{"compound": "zinc-blende GaAs", "system": "native arsenic interstitial (Asᵢ), charge 0, spin 1/2, about Cs symmetry, nucleus: As with 4 Ga at 2.43 to 2.48 Å, 4.63 Å from the atom with the most spin, mean of 2 alike", "method": "PBEsol on HSE06 geometries", "remark": "the sign means little, as η is near 1", "⁷⁵As nuclear quadrupole coupling constant [MHz]": 7.51}
{"compound": "CH₂CHCHCH(ads) on Ru(0001)", "method": "r²SCAN+rVV10//rev-vdW-DF2", "remark": "the same calculation in rev-vdW-DF2 missed its lab check", "ΔE_form (ref. CH₄(g) and H₂(g)) [eV]": 2.83}
{"compound": "O-site Cl in amorphous In-Zn mixed oxide ([In]:[Zn] = 2:1)", "system": "at an O site with original In–O bond lengths of 2.10, 2.18, 2.26 and 2.26 Å", "method": "DD-PBE0", "remark": "a learned potential made the glass; not checked against measurements; one site in one model; the ion has left its site, so it's more like an interstitial near a neutral vacancy", "(+/-) thermodynamic transition level below the conduction band edge [eV]": -0.69}
{"compound": "(NH₂ + H)/Si(100)-(2×1) with one pair on every dimer and all pairs oriented alike along the row", "system": "band of the rock of NH2 bonded to Si (4 modes per cell), 1.2 nm² surface cell", "method": "DFT-PBEsol", "remark": "not checked against measurements", "IR intensity per cell with the field normal to the surface [km/mol]": 0.1}
{"compound": "wurtzite AlN with Mg on 8.33% of the cation sites and O on 8.33% of the anion sites", "system": "stress-free, one quasi-random Al44Mg4N44O4 cell, uniform polarization reversal through the layered hexagonal structure", "method": "DFT-r2SCAN", "remark": "the same calculation in r2SCAN+rVV10 missed its lab check; real films switch at far lower fields", "intrinsic coercive field from the maximum slope of the switching path, forward [MV/cm]": 27.7, "backward-switching intrinsic E_c, from the steepest gradient of the energy–polarization path [MV/cm]": 27.8}
{"compound": "MoO₂I adsorbate on Mo₅Si₃(110), Si-terminated", "method": "rev-vdW-DF2", "remark": "this method missed its lab check", "binding energy to the surface (negative if bound) [eV]": -4.57, "formation energy w.r.t. Mo(s) + HI(g) + H₂O(g) + H₂(g) [eV]": -2.82}
{"compound": "Ca2AgSi3", "space_group": "Fmmm", "system": "r2SCAN structure, axes a < b < c", "method": "LAK", "resistivity–mean free path product for transport along a, constant-λ approximation [×10⁻¹⁶ Ω m²]": 49.3, "ρλ along the b axis at constant λ [×10⁻¹⁶ Ω m²]": 114, "ρλ along the c axis at constant λ [×10⁻¹⁶ Ω m²]": 75.8, "resistivity scaling figure of merit ρλ (constant-λ approximation, from orientation-averaged σ) [×10⁻¹⁶ Ω m²]": 71.0}
{"compound": "the reaction MoO2(C2H5)I* → MoO2(C2H4)I* + H* on Mo(110)", "method": "harmonic transition-state theory on RPBE//rev-vdW-DF2", "base-10 logarithm of the forward reaction rate constant in s⁻¹ at 200 °C": 5.0, "base-10 logarithm of the forward reaction rate constant in s⁻¹ at 300 °C": 6.3, "base-10 logarithm of the forward reaction rate constant in s⁻¹ at 400 °C": 7.2, "log10 of the reverse reaction rate per site in s⁻¹ at unit coverages and 300 °C": 3.1}
{"compound": "alpha-quartz SiO₂", "space_group": "P3₂21", "system": "arsenic–tin defect pair (As_{Si}–Sn_{Si}), net charge +1 e", "method": "DFT-r2SCAN", "remark": "such values missed their lab check", "initial-state O 1s BE shift vs. pristine bulk (one atom, 0.8 Å from defect center) [eV]": 2.35, "initial-state O 1s BE shift vs. pristine bulk (one atom, 2.3 Å from defect center) [eV]": 2.43, "initial-state O 1s BE shift vs. pristine bulk (one atom, 2.4 Å from defect center) [eV]": 1.02, "initial-state O 1s ΔBE referenced to the defect-free host (1 atom, distance to defect center 2.8 Å, algebraic minimum over 2 nonequivalent sites at that distance) [eV]": 1.00, "initial-state O 1s core-level binding energy shift relative to the pristine crystal for an atom 2.8 Å from the defect center (higher value of 2 inequivalent site types at that distance) [eV]": 2.42, "initial-state O 1s BE shift vs. pristine bulk (one atom, 3.0 Å from defect center) [eV]": 2.36}
{"compound": "zinc-blende InP", "space_group": "F4̄3m", "system": "substitutional ruthenium impurity at the indium site (Ru_{In}), net charge +1 e", "method": "DFT-r2SCAN", "on-site IFC of Ru (isotropic) [eV/Å²]": 17.2}
{"compound": "CH₂* → CH* + H* on the Si-terminated TaSi₂(101̄2) surface", "method": "harmonic transition-state theory on rev-vdW-DF2", "remark": "this method missed its lab check on barriers; the surface itself rearranges", "base-10 logarithm of the forward reaction rate constant in s⁻¹ at 200 °C": 8.4, "base-10 logarithm of the forward reaction rate constant in s⁻¹ at 300 °C": 9.2, "base-10 logarithm of the forward reaction rate constant in s⁻¹ at 400 °C": 9.8}
{"compound": "gas-phase reaction [InF3]2 → 2 InF3", "method": "a collision-limit estimate on CCSD(T)//PBE0-D3(BJ)", "remark": "not checked against measurements", "log10 of an upper bound on the high-pressure rate constant in s⁻¹ at 200 °C": -4.2, "log10 of an upper bound on the high-pressure rate constant in s⁻¹ at 300 °C": -0.3, "log10 of an upper bound on the high-pressure rate constant in s⁻¹ at 400 °C": 2.5}
{"compound": "amorphous In-Ga-Zn oxide (In:Ga:Zn = 5:1:3)", "system": "O atom (bonded to 1 In and 2 Zn; to 2 In and 2 Zn without the defect; 3.71 Å from the defect) at an O vacancy holding two H (charge +2; as one H on metal and a hydroxyl; the missing O was bonded to 2 In and 1 Zn; nearest metals In at 2.0 Å, In at 2.1 Å, Zn at 2.3 Å, In at 3.2 Å and Zn at 3.3 Å)", "method": "DFT-r2SCAN", "remark": "such values missed their lab check; a learned potential made the glass", "oxygen-17 quadrupolar coupling C_Q [MHz]": -3.56, "electric-field-gradient (EFG) asymmetry η": 0.84}
{"compound": "gaseous GeCl2Br2", "system": "name: dibromodichlorogermane", "method": "B2GP-PLYP-D3(BJ)//ωB97X-D3(BJ)", "vertical IP [eV]": 10.97}
{"compound": "a-HfO₂ (6.7 OH/nm²)", "system": "reaction Hf(NMe2)4 → HfC8H24N4(H)* (in which the surface's O-H bond parts, with what it took from the surface in brackets; Hf(NMe2)4 = tetrakis(dimethylamido)hafnium) at a full inhibitor layer of chlorotrimethylsilane (bound by SiMe3Cl + H* → SiC3H9* + HCl; 2.5 per nm²), less one molecule per cell,, surface cell area 1.19 nm²", "method": "ωB97M-V//r²SCAN+rVV10", "remark": "not checked against measurements; a product has no bond to the surface, and might desorb; one patch of a glass that a learned potential made", "reaction energy with the products still adsorbed, referenced to the separated reactants [eV]": -1.17}
{"compound": "the asymmetric 104° grain boundary (2 -3 5)/(-1 0 -1) in MnP-type NiSi", "method": "r²SCAN + Landauer transport", "remark": "this method missed its lab check on pure metals' clean boundaries; may depend on the cell's size; may not be converged", "ASR (area-specific resistance) [fΩ m²]": 1.94, "mean probability of electron backscattering into the (2 3̄ 5) grain for incidence from that grain [%]": 52.0, "mean probability of electron backscattering into the (1̄ 0 1̄) grain for incidence from that grain [%]": 55.5, "Landauer–Büttiker conductance per unit area [×10¹⁵ S/m²]": 0.2775}
{"compound": "amorphous InGaZnO4", "system": "O atom (neighbours Ga at 1.85 Å (which has 4 O), Zn at 1.89 Å (3 O), Zn at 1.98 Å (4 O); 3.93 Å from the defect) at an O vacancy (charge +2; the missing O was bonded to 2 Ga and 1 Zn; nearest metals Zn at 1.8 Å, Ga at 2.2 Å, Ga at 2.3 Å, Zn at 2.9 Å and Zn at 3.4 Å), 1 eV broadening, energy scale calibrated to ZnO's measured peak", "method": "LAK with a full core hole on r²SCAN geometries", "remark": "not checked against measurements; a learned potential made the glass", "X-ray absorption cross-section σ at O K-edge peak 1 of 3 [Mb]": 0.72, "O K-edge XAS peak cross-section (peak 2 of 3) [Mb]": 1.09, "absolute height of the 3rd of 3 oxygen K-edge absorption peaks [Mb]": 0.45}
{"compound": "short-circuited MoSi₂(110)/wurtzite AlN(0001)/MoSi₂(110) capacitor", "system": "8 cation planes thick, tetragonal MoSi2 strained to fit the film, abrupt single-domain model, planes counted from the interface that the polarization points away from", "method": "r²SCAN+rVV10", "remark": "not checked against measurements; an electrode reconstructed", "mean cation Bader charge q_Bader in cation plane 7 [e]": 2.40, "mean cation Bader charge q_Bader in cation plane 8 [e]": 2.26}
{"compound": "bare RuAl(110) surface", "system": "surface Ru atom (bonded to 6 Al and 4 Ru, and to C and W of the adsorbate; 0.1 Å above the adsorbate-free surface's top heavy atom; one of 2 alike) beside reacted W(CO)6 (split into C4O4W (on Al and Ru) and 2 × CO (on Ru)), surface coverage 1.00 nm⁻²", "method": "r²SCAN+rVV10", "remark": "other products may be lower", "Ru-Al bond length (min) [angstrom]": 2.57, "largest bonded Ru–Al distance [angstrom]": 2.65, "shortest Ru–Ru bond length [angstrom]": 2.91, "longest Ru–Ru bond length [angstrom]": 3.02, "Ru–C bond length to the adsorbate [angstrom]": 1.98, "Ru–W bond length to the adsorbate [angstrom]": 2.69}
{"compound": "cubic C", "space_group": "Fd3̄m", "system": "shear plane (111), shear direction [112̄], constant isotropic confining pressure 8 GPa, all other stresses relaxed, stress and strain zeroed after pressurization", "method": "DFT-r2SCAN", "C–C distance for the most elongated C–C neighbor pair under 0% shear strain [angstrom]": 1.532, "C–C distance for the most elongated C–C neighbor pair under 1.4% shear strain [angstrom]": 1.537, "C–C distance for the most elongated C–C neighbor pair under 3.5% shear strain [angstrom]": 1.546, "C–C distance for the most elongated C–C neighbor pair under 7% shear strain [angstrom]": 1.559, "C–C distance for the most elongated C–C neighbor pair under 10.5% shear strain [angstrom]": 1.573, "C–C distance for the most elongated C–C neighbor pair under 14% shear strain [angstrom]": 1.586}
{"compound": "amorphous phase of In-Ga-Zn-O with 1:1:4 cation stoichiometry", "system": "O atom (bonded to 1 In, 2 Ga and 1 Zn; 3.01 Å from the defect) at an O vacancy holding one H (charge +1; as H on metal; the missing O was bonded to 1 Ga and 3 Zn; nearest metals Ga at 1.7 Å, Zn at 1.9 Å, Zn at 2.5 Å, Zn at 2.6 Å and Zn at 3.2 Å)", "method": "DFT-r2SCAN", "remark": "not checked against measurements; a learned potential made the glass; includes a lasting rearrangement of the glass; without the cell's charged background, about 0.2 eV higher per unit of positive charge; with the core hole its sign may differ", "initial-state O 1s core-level shift (CLS) from the mean O binding energy in the defect-free film [eV]": 0.08, "initial-state contribution to the O 1s binding energy shift, referenced to the same atom with no defect present [eV]": -0.19}
{"compound": "atomic oxygen adsorbed on the clean (100) facet of Ni", "system": "coverage of 1.04 nm⁻²", "method": "vdW-DF2", "remark": "the same calculation in r2SCAN+rVV10 missed its lab check", "ΔE_ads (negative means binding) [eV]": -5.23, "adsorption energy with respect to 1/2 O₂(g) [eV]": -2.53}
{"compound": "beta-Si₃N₄", "system": "substitutional phosphorus impurity at the silicon site (P_{Si}), spin-polarized, total moment 0 μB at charge state +1 and 1 μB at charge state 0", "method": "DFT-HSE06", "remark": "one charge is never the lowest (negative U); from an extrapolated curve; such barriers missed their lab check, and real ones can be far lower", "electron capture barrier E_b (classical, CCD, initial charge state q = +1) [eV]": 0.01, "Marcus barrier for electron capture in charge state +1 [eV]": 0.05, "E_b (Marcus), hole capture, q = 0 [eV]": 1.59}
{"compound": "orthorhombic Pca2_1 ZrO₂ with La and Ge on 6.25% and 3.12% of the cation sites and compensating V_O on 1.56% of the O sites", "system": "fully relaxed, one Zr₂₉La₂GeO₆₃ SQS, uniform switching through the tetragonal P4_2/nmc structure", "method": "DFT-PBEsol", "remark": "the same calculation in r2SCAN+rVV10 missed its lab check; probably an upper bound; real films switch at far lower fields", "intrinsic coercive field from the maximum slope of the switching path, forward [MV/cm]": 8.0, "backward-switching intrinsic E_c, from the steepest gradient of the energy–polarization path [MV/cm]": 6.4}